DFT results

r²SCAN+rVV10 run on one H atom on freestanding graphene with a di-vacancy (remark: r2SCAN+rVV10 missed the one such barrier measured; only between two bound sites, not for getting free; leaving the opening costs more) finished: penetration barrier with respect to the deepest adsorption minimum = 0.41 eV